First-principles data

When a free-standing (111) film of 5 cation layers cut from cubic (Fm-3m) HfO2 (with 2 × (O replaced by 2 F) on each face per 44 Å² cell) is calculated with r2SCAN+rVV10 (remark: not checked against measurements; the film left that phase as it relaxed, and what it became depends on the search), the mean bond length of O bound to 4 cations (at the surface) is 2.23 Å and the mean Bader charge of O bound to 4 cations (at the surface) is -1.35 e.